Simulation summary

At the LAK with a full core hole on r²SCAN geometries level, an O atom (neighbours Ga at 1.85 Å (which has 4 O), Zn at 1.90 Å (4 O), In at 2.26 Å (6 O), In at 2.32 Å (6 O)) in amorphous InGaZnO4 (a-InGaZnO4) (defect-free, quenched sample 8, 1 eV broadening, energy scale calibrated to ZnO's measured peak) (remark: such values missed their lab check; a learned potential made the glass) shows an O K-edge absorption onset at a cross section of 0.25 Mb of 532.44 eV, an E_centroid (O K-edge XAS, 528–548 eV) of 538.60 eV, an E_peak (O K-edge XAS, peak 1 of 3) of 534.1 eV, an absorption peak position E_peak at the O K edge (peak 2 of 3) of 538.0 eV and an O K-edge absorption peak energy (3rd of 3 peaks) of 544.7 eV.
According to r²SCAN+rVV10, the reaction O-H* + RuO4 → O-RuO3(OH)* at a full inhibitor layer of trimethoxy(propyl)silane (bound by Si(nPr)(OMe)3 + H* → SiC5H13O2* + CH4O; 2.8 per nm²) on amorphous SiO2 with 4.1 OH per nm² (1.45 nm² cell) (remark: not checked against measurements; an unconfirmed saddle; one patch of a glass that a learned potential made; the slab has a lower form) has a transition-state energy relative to the separated reactants of 1.43 eV, an activation energy from the adsorbed state of 1.81 eV and a change in transition-state energy due to the inhibitor (inhibited − uninhibited, most favorable site on each) of 0.79 eV.
According to HSE06-D3(BJ)//r²SCAN+rVV10, the reaction O-H* + Ru(EtCp)2 → O-Ru(EtCp)* + EtCpH (Ru(EtCp)2 = bis(ethylcyclopentadienyl)ruthenium) on amorphous HfO2 with 6.7 OH per nm² (1.19 nm² cell) (remark: r2SCAN+rVV10 missed its lab check on barriers; one patch of a glass that a learned potential made) has a transition-state energy relative to the separated reactants of 0.73 eV.
At the DFT (PBEsol) level, the band of the symmetric Si-H stretch of SiH2 bonded to C and Si (one mode per cell) at the reacting site before the step SiH2CH3* → SiH* + CH4(g) (at two bonded surface atoms (Si-SiH2CH3 and Si-H)) on otherwise H-covered Si(110) (1.3 nm² cell) shows a harmonic frequency ω of 2121 1/cm.
At the RPBE//rev-vdW-DF2 level, the reaction CH3CH(a) → CH2CH(a) + H(a) on RhSi(011) in the MnP structure with Si termination (axes b < a < c) shows an Ea from the adsorbed reactant of 1.02 eV.
At the r²SCAN+rVV10//rev-vdW-DF2 level, HCOOH on Rh(111) in the presence of preadsorbed Cp (1.9 × 10¹⁴ cm⁻²) (1.57 nm² cell) (remark: the same calculation in rev-vdW-DF2 missed its lab check on clean surfaces; an adsorbed state may be short-lived; the slab's lower magnetic state isn't used; the clean surface's cell may differ in width) shows an E_ads − E_ads(clean surface), positive if weaker of 0.09 eV.
At the r²SCAN+rVV10//rev-vdW-DF2 level, the reaction Ru(CH2CHCH2)2(cod)* + O* → Ru(cyclo[CCH2CH2CHCHCH2CH2CH])(CH2CHCH2)2* + OH* on Ru(0001) (cod: 1,5-cyclooctadiene) (remark: this method puts whole depositions too far uphill) shows a reaction energy with each species adsorbed separately of -1.95 eV.
According to r²SCAN+rVV10, dichlorobis(cyclopentadienyl)hafnium adsorbed on a full inhibitor layer of butanethiol (bound by BuSH → C4H9S* + ½ H2; 6.1 per nm²) on clean Cu(111) (1.48 nm² cell) has a minimum interatomic distance between Cl of the adsorbed molecule and H of the inhibitor layer of 2.82 Å, a height of the precursor Hf atom above the topmost heavy atom of the undisturbed layer of 4.3 Å and a net Bader charge on the adsorbed molecule of 0.00 e.
According to HISS, oxygen vacancy in amorphous indium–gallium–zinc oxide (In:Ga:Zn atomic ratio 4:1:1) (174-atom sample no. 5, Fermi level at the conduction band minimum, against ½O2) (remark: a learned potential made the glass; not checked against measurements; corrected for the glass's own relaxation) has a ΔEf of the most stable configuration among the sites, q = +2 of 2.69 eV.
According to LAK, C15 Al2Sc (r2SCAN structure) has an areal ballistic conductance for transport normal to the (001) plane of 0.528 ×10¹⁵ S/m², an areal ballistic conductance for transport normal to the (110) plane of 0.544 ×10¹⁵ S/m² and an areal ballistic conductance for transport normal to the (111) plane of 0.545 ×10¹⁵ S/m².
According to DD-RSH-CAM, H on Ge's site in GeSi3 (space group P-4m2) (an ordered alloy) (remark: this charge state isn't settled) has a minimum H–Si interatomic distance in charge state +1 of 1.47 Å and an off-center displacement of H (charge state +1) of 1.02 Å.
According to r²SCAN+rVV10, the removal of one surface atom as MoO2Cl2(g) on Cl/O/Mo(110) (3.6 Cl nm⁻² adsorbed after ½ ML O in threefold hollows with 2×1 order) (1.12 nm² cell) (remark: not checked against measurements; a rebuilt layer, which a real surface needn't reach; an upper bound) has a minimum removal energy over the sites sampled, any ligands coming from the surface of 7.88 eV.
According to harmonic transition-state theory on RPBE//rev-vdW-DF2, the reaction Ir(MeCp)(cod)* + O* → Ir(MeCp)* + cyclo[CH(O)CH2CH2CHCHCH2CH2CH]* on Ir(111) (cod: 1,5-cyclooctadiene) (remark: the path may rise further; only an estimate, as no saddle converged) has a log10 of the forward reaction rate per site in s⁻¹ at unit coverages and 200 °C of -8.5, a log10 of the forward reaction rate per site in s⁻¹ at unit coverages and 300 °C of -4.7, a log10 of the forward reaction rate per site in s⁻¹ at unit coverages and 400 °C of -1.9 and a log10 of the reverse rate constant in s⁻¹ at 300 °C, per site at unit coverages of -12.4.